First-principles data

1. wurtzite cadmium sulfide, K substituting for Cd: r²SCAN+rVV10 distance from the K atom to its nearest neighbour, S (charge +1) 2.85 Å, displacement of the K atom from the lattice site (charge +1) 1.93 Å, distance from the K atom to its nearest neighbour, S (charge 0) 2.86 Å, displacement of the K atom from the lattice site (charge 0) 0.53 Å
2. bond scission in adsorbed CH₃CHCH₃ yielding CH₃CCH₃* + H* on the Ni/Si termination of NiSi(010) (Miller indices for b < a < c): r²SCAN+rVV10//rev-vdW-DF2 (remark: not checked against measurements) reaction energy (each species adsorbed separately) -0.13 eV
3. cubic BN (F-43m) doped with Si on 3.12% of the N sites (2.7×10²¹ cm⁻³), non-SOC calculation, ordered array of charge-neutral dopants, undoped r2SCAN cell parameters, dopant point group 3m: r2SCAN (remark: not checked against measurements; another form is close in energy, and other methods may prefer it) calculated mean energy of the majority-spin Si p level in the gap (above the valence band edge) 1.76 eV, calculated bottom of the majority-spin Si p level in the gap (above the valence band edge) 1.33 eV, calculated top of the majority-spin Si p level in the gap (above the valence band edge) 1.93 eV, filling of the majority-spin Si p level in the gap 100 %, share on Si of the majority-spin Si p level in the gap 26 %
4. hexagonal boron nitride, complex formed by a N antisite on the B site and an interstitial H atom, S = 1/2 center of roughly Cs symmetry in charge state 0, lattice constants from experiment: PBEsol on HSE06 geometries net spin on all the B atoms 0.18 electrons, net spin on all the H atoms 0.01 electrons, net spin on all the N atoms 0.80 electrons
5. β-Si3N4 (space group P63/m), P on Si's site next to Ti on Si's site, charge 0, spin 1/2, about C1 symmetry, nucleus: Si with 4 N at 1.67 to 1.74 Å, 2.98 Å from the atom with the most spin: r²SCAN on HSE06 geometries (remark: the isotropic part lacks core polarization) isotropic ²⁹Si hyperfine coupling a -29.4 MHz, axial ²⁹Si hyperfine coupling b (A∥ = a + 2b) -1.74 MHz
6. Nb monomer at a close-packed step on Rh(100): transition-state theory on RPBE with PBEsol's prefactor (remark: the same calculation in r2SCAN+rVV10 missed its lab check on barriers) rate per path of hopping on the terrace (25 °C) 2.7e-06 s⁻¹, rate per path of hopping on the terrace (100 °C) 0.011 s⁻¹, rate per path of hopping on the terrace (250 °C) 140 s⁻¹, rate per path of hopping on the terrace (400 °C) 27000 s⁻¹
7. reaction Co(Me-amd)2* → Co(Me-amd)* + Me-amd* on Si-terminated CoSi2(111) precovered with 6.1 Co per nm², 1.49 nm² cell, Me-amd: N,N'-dimethylacetamidinate: harmonic transition-state theory on rev-vdW-DF2 (remark: this method missed its lab check on clean surfaces' barriers; the barrier may be too high, as the path starts above the reactants' lowest state; DFT didn't follow the whole path; may be too fast, as any rise to the separated fragments isn't counted) log10 of the forward rate constant in s⁻¹ (200 °C) 5.1, log10 of the forward rate constant in s⁻¹ (300 °C) 6.6, log10 of the forward rate constant in s⁻¹ (400 °C) 7.7, log10 of the reaction probability per collision from the gas (300 °C) 0.0
8. hydroxylated monoclinic ZrO2(001), with 7.5 bridging OH per nm², recoil ejection of OH from the surface, kick along the outward normal to the group OH as a whole, which has 2 O-Zr bonds to the surface and whose O lies 0.48 Å below the highest atom, 1.07 nm² cell at 0 K: r²SCAN molecular dynamics (remark: not checked against measurements) outward kinetic energy left to the OH once it has escaped (estimated after a recoil of 7.275 eV) 0.11 eV, outward kinetic energy left to the OH once it has escaped (estimated after a recoil of 7.675 eV) 0.44 eV, outward kinetic energy left to the OH once it has escaped (estimated after a recoil of 8.43 eV) 1.25 eV
9. non-crystalline In–Ga–Zn oxide with [In]:[Ga]:[Zn] = 2:1:2, Zn atom (bonded to 5 O; 3.24 Å from the defect) at an O vacancy (charge 0; the missing O was bonded to 2 In, 1 Ga and 1 Zn; nearest metals Zn at 1.5 Å, Ga at 1.6 Å, In at 2.7 Å, In at 2.7 Å and Zn at 3.2 Å): r2SCAN (remark: such values missed their lab check; a learned potential made the glass) quadrupole coupling C_Q of ⁶⁷Zn -5.5 MHz, field-gradient asymmetry η 0.81
10. amorphous HfO₂ film on amorphous SiO₂, O atom (bonded to 1 Si at 1.61 Å and 2 Hf at 2.16 to 2.22 Å; 3.9 Å from the defect's centre; 1.0 Å into the amorphous HfO2 from the interface) at an O vacancy with added H (charge -1; 1.5 Å into the amorphous HfO2 from the interface) in a stack: HSE06 (remark: one small model of the interface) intrinsic-atomic-orbital (IAO) charge of O (ground state) -0.85 e
11. diamond cubic silicon (space group Fd3̄m, #227), complex formed by C at a substitutional site and an interstitial Co atom, most stable configuration of each charge state: r2SCAN (remark: the pair may not be bound) relaxation volume (charge +1, Fermi level at the valence band top) -20.8 Å³, relaxation volume (charge +1, Fermi level at the conduction band bottom) -23.6 Å³, slope of the formation energy with tensile biaxial strain in the (001) plane (charge +1, Fermi level at the valence band top, minimum over orientations) 150 meV/%, slope of the formation energy with tensile biaxial strain in the (001) plane (charge +1, Fermi level at the valence band top, maximum over orientations) 177 meV/%, slope of the formation energy with tensile strain under uniaxial stress along [110] (charge +1, Fermi level at the valence band top, minimum over orientations) 70 meV/%, slope of the formation energy with tensile strain under uniaxial stress along [110] (charge +1, Fermi level at the valence band top, maximum over orientations) 85 meV/%
12. gas-phase protolysis Ir(acac)(CO)2 + (CH3)2NNH2 → Ir(CH3N(CH3)NH)(CO)2 + Hacac, Hacac: acetylacetone (enol), acac: acetylacetonate: transition-state theory with Eckart tunneling on PBE0-D3(BJ)//ωB97X-D3(BJ) (remark: the same calculation in ωB97M-V missed its lab check on rates) log10 of the rate constant in cm³ molecule⁻¹ s⁻¹ (100 °C, high-pressure limit) -24.3, log10 of the rate constant in cm³ molecule⁻¹ s⁻¹ (200 °C, high-pressure limit) -22.5, log10 of the rate constant in cm³ molecule⁻¹ s⁻¹ (300 °C, high-pressure limit) -21.3, log10 of the rate constant in cm³ molecule⁻¹ s⁻¹ (400 °C, high-pressure limit) -20.5
13. short-circuited TiN(111)/wz-Al₀.₈₆B₀.₁₄N(0001)/TiN(111) heterostructure with each electrode terminated by its Ti plane, 8 cation planes thick, ordered alloy with zigzag chains of the rarer cation, rock-salt TiN strained to fit the film, single domain, at the interface that the polarization points toward: r²SCAN+rVV10 (remark: not checked against measurements; an interface reacted; the film reconstructed here) distance from the film's outermost cations to the electrode's first plane 2.50 Å, buckling of the electrode's first plane 0.12 Å, Bader charge of the nearer half of the electrode 4.13 e/nm², mean Bader charge of the film's outermost N -2.37 e, greatest height of the film's N beyond its outermost cations 1.17 Å
14. zinc blende gallium arsenide, complex formed by a Ga antisite on the As site and an interstitial Li atom, charge -1, C3v symmetry, local vibrational mode: the 3rd highest of 3, mostly of atoms other than the defect's Li: HSE06 at r²SCAN's lattice (remark: may lie within the host's longitudinal optical band) harmonic wavenumber (64-site cell, one k-point) 304 cm-1
15. clean (100) surface of MgO, C atom (bonded to 3 H and N; one of 4 alike) of intact adsorbed Hf(NEtMe)4, surface coverage 0.71 nm⁻²: HSE06 ΔSCF on r²SCAN+rVV10 geometries (remark: not checked against measurements) core-level C 1s binding-energy shift (relative to C bonded to 3 H and N in gaseous Hf(NEtMe)4, a mean over 4 such atoms) -0.91 eV
16. amorphous Al₂O₃ film on amorphous In₃GaZn₂O₈, O atom (bonded to 3 Al at 1.77 to 1.87 Å; 2.5 Å from the defect's centre; 2.7 Å into the amorphous Al2O3 from the interface) at an O vacancy (charge 0; 3.3 Å into the amorphous Al2O3 from the interface) in a stack: HSE06 (remark: one small model of the interface) intrinsic-atomic-orbital (IAO) charge of O (ground state) -0.89 e
17. monolayer of MoS2, then modified (S replaced by F: 2.9 per nm²), recoil ejection of MoF from the surface, kick along the outward normal to the group MoF as a whole with ligands that it shared with its neighbours, which has 5 Mo-S and 1 F-Mo bonds to the surface and whose Mo lies 1.53 Å below the highest atom, 1.40 nm² cell at 0 K: RPBE on r²SCAN geometries (remark: not checked against measurements) frozen-atom removal energy (to take neutral MoF far away with every atom frozen) 10.19 eV
18. alpha-Al2O3 (space group R-3c), Se on O's site, neutral: PBEsol (partly with r²SCAN force constants) + T-matrix (remark: not checked against measurements) lowest resonant phonon-scattering frequency (sharp or broad, from the scattering phase shifts) 3.8 THz
19. aqueous-phase oxidation of the silicon–germanium bond in Si(GeH₃)₂(OH)-GeH₃ (a model cluster for SiGe) using H₂O₂ as the oxidant along with HF, 1 mol dm⁻³ preassociated etchant, 3 further water molecules treated explicitly, oxidation in more than one elementary step: ωB97M-V/SMD//B3LYP-D4 (remark: this method missed its lab check; a structure keeps a stray imaginary mode) electronic energy of the second transition state relative to the separated reactants (Ge-O forms, Si-Ge breaks, O-O breaks and 4 H transfers) 46.4 kJ/mol
20. neutral complex [MoO(C₂H₄NO₂)(OH)₂(H₂O)] in water, distorted octahedral, doublet, ligand bound by 1 amine N and 1 carboxyl O; ligand, in any protonation state: glycinate: ωB97M-V/SMD//B3LYP-D4 with no outer waters Wiberg bond order from Mo to the ligand's carboxyl O 0.44, Wiberg bond order from Mo to the ligand's amine N 0.24, Wiberg bond order from Mo to oxo 1.83, lowest Wiberg bond order from Mo to hydroxide 0.76, highest Wiberg bond order from Mo to hydroxide 0.79, Wiberg bond order from Mo to water 0.27
21. W on Ga's site with added H near the interface of amorphous Al2O3 on β-Ga2O3(-201), β-Ga₂O₃, 2.3 Å from interface 1: HISS (remark: one site in one model; shallow levels aren't counted; the passivant doesn't stay bonded at the defect; its depth differs with its charge) stable charge with the Fermi level at the VBM of β-Ga2O3 4 e, stable charge with the Fermi level at the CBM of β-Ga2O3 0.00 e
22. α-cristobalite SiO2(101) with 4.9 single silanols per nm², then modified (added HCl: 1.2 per nm²), recoil ejection of H2O from the surface, kick along the outward normal to the group H2O as a whole, which has 1 O-Si bond to the surface and whose O lies 1.40 Å below the highest atom, 1.63 nm² cell at 0 K, one trajectory after a recoil of 7.274 eV: r²SCAN molecular dynamics (remark: may be off, as the trajectory didn't conserve energy well) gain in potential energy (at 6.38 fs) 2.01 eV, gain in potential energy (at 13.99 fs) 3.73 eV, gain in potential energy (at 24.44 fs) 4.35 eV, gain in potential energy (at 39.95 fs) 4.86 eV, gain in potential energy (at 56.24 fs) 5.21 eV, gain in potential energy (at 76.67 fs) 5.71 eV
23. aqueous cleavage of the Si-O bond of Si(OH)2-O in the ring Si(OH)2O(SiH2O)3 (a cluster model of SiO2) by HF2⁻ with NH4⁺, 3 more waters included explicitly, 1 mol dm⁻³ etchant with its components already associated, proceeds associatively, not by the lowest path found: ωB97M-V/C-PCM//B3LYP-D4 (remark: this method missed its lab check) Gibbs energy barrier at 25 °C (largest rise from the reactants or any minimum reached first) 57.9 kJ/mol
24. cubic zinc-blende GaN with 25% of the cations substituted by Mg and 25% by Ge, zero pressure, one Ga₂₄Mg₁₂Ge₁₂N₄₈ SQS: LDA (remark: not checked against measurements) lattice constant a 4.491 Å